With transition-state theory with Eckart tunneling on r²SCAN-D4//ωB97X-D3(BJ), we obtain for the protolytic elimination of HF from WF₆ + HCl to form WClF₅ in the gas phase (remark: the same calculation in ωB97M-V missed its lab check on rates; part of the path wasn't followed, so the barrier may be higher) a common logarithm of the high-pressure limiting rate coefficient in cm³ molecule⁻¹ s⁻¹ at 100 °C of -25.6, a common logarithm of the high-pressure limiting rate coefficient in cm³ molecule⁻¹ s⁻¹ at 200 °C of -22.8, a common logarithm of the high-pressure limiting rate coefficient in cm³ molecule⁻¹ s⁻¹ at 300 °C of -21.0 and a common logarithm of the high-pressure limiting rate coefficient in cm³ molecule⁻¹ s⁻¹ at 400 °C of -19.7. Calculations on the homogeneous gas reaction MoO₂I₂ + SiH₄ → MoH(O)(SiH₃O)I₂ (addition route) with transition-state theory with Eckart tunneling on PW6B95-D3(BJ)//ωB97X-D3(BJ) (remark: not checked against measurements; may be far slower at low pressure) yield a common logarithm of the high-pressure limiting rate coefficient in cm³ molecule⁻¹ s⁻¹ at 100 °C of -24.3, a common logarithm of the high-pressure limiting rate coefficient in cm³ molecule⁻¹ s⁻¹ at 200 °C of -22.0, a common logarithm of the high-pressure limiting rate coefficient in cm³ molecule⁻¹ s⁻¹ at 300 °C of -20.5 and a common logarithm of the high-pressure limiting rate coefficient in cm³ molecule⁻¹ s⁻¹ at 400 °C of -19.4. Calculations on the homogeneous gas reaction MoO₂I₂ + HCl → MoO(OH)ClI₂ (addition route) with transition-state theory with Eckart tunneling on PBE0-D3(BJ)//ωB97X-D3(BJ) (remark: not checked against measurements; part of the path wasn't followed, so the barrier may be higher; may be far slower at low pressure) yield a common logarithm of the high-pressure limiting rate coefficient in cm³ molecule⁻¹ s⁻¹ at 100 °C of -20.0, a common logarithm of the high-pressure limiting rate coefficient in cm³ molecule⁻¹ s⁻¹ at 200 °C of -18.6, a common logarithm of the high-pressure limiting rate coefficient in cm³ molecule⁻¹ s⁻¹ at 300 °C of -17.7 and a common logarithm of the high-pressure limiting rate coefficient in cm³ molecule⁻¹ s⁻¹ at 400 °C of -17.1. Calculations on the gas-phase reaction HfCpCl3 + cyclo[NHSiH2NHSiH2] → Hf(cyclo[NSiH2NHSiH2])CpCl2 + HCl (second reactant: a molecular model of a silazane ring of two Si; surface modeled: silicon nitride) with transition-state theory with Eckart tunneling on PW6B95-D3(BJ)//ωB97X-D3(BJ) (remark: not checked against measurements; a structure keeps a stray imaginary mode; a lower saddle may exist) yield a common logarithm of the high-pressure limiting rate coefficient in cm³ molecule⁻¹ s⁻¹ at 100 °C of -23.1, a common logarithm of the high-pressure limiting rate coefficient in cm³ molecule⁻¹ s⁻¹ at 200 °C of -21.5, a common logarithm of the high-pressure limiting rate coefficient in cm³ molecule⁻¹ s⁻¹ at 300 °C of -20.5 and a common logarithm of the high-pressure limiting rate coefficient in cm³ molecule⁻¹ s⁻¹ at 400 °C of -19.8.